DFT results

According to MGGAC, the indium aluminum gallium telluride In2AlGaTe4 (space group No. 1) has a direction-averaged hole mass mh (harmonic mean) of 0.331 mₑ.
At the r²SCAN level, Cd2ZnBe3S4Se2 (space group No. 1) shows a direction-averaged hole mass mh (harmonic mean) of 0.448 mₑ, a highest zone-center phonon frequency of the computed cell of 555.5 cm⁻¹ and an E_mix (ref. Be2CdS2Se and Zn2CdS2Se, both Cmc21) of 6.230 meV/atom.
According to LDA, the calcium tin selenide Ca2SnSe3 (space group No. 164) has a direction-averaged hole mass mh (harmonic mean) of 0.308 mₑ.
At the r²SCAN level, Sc4ZnP4S (space group No. 160) shows a direction-averaged hole mass mh (harmonic mean) of 2.428 mₑ.
At the PBEsol level, Zn3Cd2S2Se3 (space group No. 44) shows a direction-averaged hole mass mh (harmonic mean) of 0.255 mₑ, a Hill shear modulus of 22.98 GPa, a VRH Young's modulus of 61.55 GPa, a ν_VRH of 0.339 and a polycrystalline P-wave velocity of 4.272 km s⁻¹.
At the LMBJ level, BiIn2LaTe2S2 (space group No. 10) (remark: doubtful) shows a direction-averaged hole mass mh (harmonic mean) of 0.080 mₑ.
At the r²SCAN+SOC level, the silver indium gallium fluoride AgIn2GaF6 (space group No. 164) (remark: doubtful) shows a direction-averaged hole mass mh (harmonic mean) of 3.439 mₑ.
At the r²SCAN level, K3PS3 (space group No. 160) (remark: doubtful) shows a direction-averaged hole mass mh (harmonic mean) of 5.189 mₑ.
At the LDA level, RbKCl2F2 (space group No. 63) (remark: doubtful) shows a direction-averaged hole mass mh (harmonic mean) of 3.274 mₑ.
At the r²SCAN level, Ba4N2FCl (space group No. 166) shows a direction-averaged hole mass mh (harmonic mean) of 2.711 mₑ.
At the PBEsol+U+D3 level, AgLiSO4 (space group No. 82) (remark: doubtful) shows a direction-averaged hole mass mh (harmonic mean) of 7.045 mₑ.
At the r²SCAN level, the copper tantalum oxide CuTaO3 (space group No. 167) shows a direction-averaged hole mass mh (harmonic mean) of 2.445 mₑ.
At the r²SCAN+D3(BJ) level, Ge2As2O (space group No. 36) shows a direction-averaged hole mass mh (harmonic mean) of 0.480 mₑ.
At the r²SCAN level, the scandium indium aluminum nitride Sc2InAlN4 (space group No. 6) (remark: doubtful) shows a direction-averaged hole mass mh (harmonic mean) of 1.071 mₑ.
At the AM05 level, the cesium potassium palladium bromide CsKPdBr4 (space group No. 119) shows a direction-averaged hole mass mh (harmonic mean) of 3.430 mₑ, a Hill shear modulus of 4.20 GPa, a VRH Young's modulus of 10.70 GPa, a highest zone-center phonon frequency of the computed cell of 251.4 cm⁻¹, a ν_VRH of 0.273 and a polycrystalline P-wave velocity of 1.959 km s⁻¹.
According to r²SCAN+SOC, AlGa4Sb4As (space group No. 44) has a direction-averaged hole mass mh (harmonic mean) of 0.070 mₑ.
At the r²SCAN+D3(BJ)-ATM level, TaLa2KS4O2 (space group No. 2) (remark: doubtful) shows a direction-averaged hole mass mh (harmonic mean) of 2.182 mₑ.
At the PBEsol level, Ba4Po3Te (space group No. 221) shows a direction-averaged hole mass mh (harmonic mean) of 0.299 mₑ, a Hill shear modulus of 16.41 GPa, a VRH Young's modulus of 41.54 GPa, a highest zone-center phonon frequency of the computed cell of 94.48 cm⁻¹, an E_mix (ref. BaPo and BaTe, both Fm-3m) of 3.038 meV/atom and a ν_VRH of 0.266.
At the PBEsol level, CuAl2Se3I (space group Cm) (remark: doubtful) shows a direction-averaged hole mass mh (harmonic mean) of 0.903 mₑ.
At the AM05 level, the yttrium gallium aluminum nitride Y2GaAlN4 (space group No. 82) shows a direction-averaged hole mass mh (harmonic mean) of 1.139 mₑ.
At the AM05 level, GeBiO2I (space group No. 107) shows a direction-averaged hole mass mh (harmonic mean) of 1.809 mₑ.
According to PBEsol, the rubidium indium hydride Rb2InH5 (space group No. 107) has a direction-averaged hole mass mh (harmonic mean) of 0.925 mₑ.
According to PBEsol, SrMgNF (space group No. 160) (remark: doubtful) has a direction-averaged hole mass mh (harmonic mean) of 1.096 mₑ.
According to AM05, the magnesium mercury sulfide Mg5Hg3S8 (space group No. 156) has a direction-averaged hole mass mh (harmonic mean) of 0.384 mₑ.